{"formula": "TiAl3 (titanium trialuminide)", "sg": "I4/mmm, No. 139", "case": "bound He–vacancy pair, with the vacancy on the Ti site,", "xc": "PBEsol on rescaled r2SCAN geometries", "remark": "not checked against measurements", "log10 of the vacancy concentration per host atom required to trap 50% of the He at 100 °C": -32.6, "log10 of the vacancy concentration per host atom required to trap 50% of the He at 400 °C": -18.3, "log10 of the vacancy concentration per host atom required to trap 50% of the He at 800 °C": -11.7}
{"formula": "Mo3Al", "sg": "Pm-3n", "case": "He trapped at a vacancy of Mo", "xc": "RPBE on rescaled r2SCAN geometries", "remark": "not checked against measurements", "log10 of the vacancy concentration per host atom required to trap 50% of the He at 100 °C": -48.3, "log10 of the vacancy concentration per host atom required to trap 50% of the He at 400 °C": -26.8, "log10 of the vacancy concentration per host atom required to trap 50% of the He at 800 °C": -16.8}
{"formula": "RuSi", "sg": "Pm-3m", "case": "He trapped at a vacancy of Si", "xc": "r2SCAN+rVV10 on rescaled r2SCAN geometries", "remark": "not checked against measurements", "log10 of the vacancy concentration per host atom required to trap 50% of the He at 100 °C": -62.1, "log10 of the vacancy concentration per host atom required to trap 50% of the He at 400 °C": -34.3, "log10 of the vacancy concentration per host atom required to trap 50% of the He at 800 °C": -21.4}
{"formula": "Ni2Si (dinickel silicide)", "sg": "Pnma, No. 62", "case": "bound He–vacancy pair, with the vacancy on the Ni site,, energetically preferred site on the Ni sublattice", "xc": "r2SCAN+rVV10 on rescaled r2SCAN geometries", "remark": "not checked against measurements; includes the vacancy's move to another kind of site", "log10 of the vacancy concentration per host atom required to trap 50% of the He at 100 °C": -41.1, "log10 of the vacancy concentration per host atom required to trap 50% of the He at 400 °C": -23.1, "log10 of the vacancy concentration per host atom required to trap 50% of the He at 800 °C": -14.7}
{"formula": "Ta", "sg": "P42/mnm", "case": "He trapped at a vacancy, the lowest of the inequivalent Ta sites", "xc": "RPBE on rescaled r2SCAN geometries", "remark": "not checked against measurements", "log10 of the vacancy concentration per host atom required to trap 50% of the He at 100 °C": -21.3, "log10 of the vacancy concentration per host atom required to trap 50% of the He at 400 °C": -12.0, "log10 of the vacancy concentration per host atom required to trap 50% of the He at 800 °C": -7.6}